Calculated properties

- α-CaF2, Ge substituting for Ca: DD-RSH-CAM nearest-neighbour Ge–F distance, charge state +2 1.75 Å, displacement of Ge from the lattice site in charge state +2 0.47 Å, nearest-neighbour Ge–F distance, charge state -1 2.19 Å, displacement of Ge from the lattice site in charge state -1 0.83 Å, nearest-neighbour Ge–F distance, charge state -3 2.30 Å, displacement of Ge from the lattice site in charge state -3 1.04 Å